Calculated properties

Task: estimate the GGA-PBEsol result for Si_{Zn}^{0} in Zn2BaGeSi in I4mm, no. 107 (25 atoms/cell).
Answer: electronic density of states near the Fermi level (within about 0.4 eV) 0.305 states/eV per atom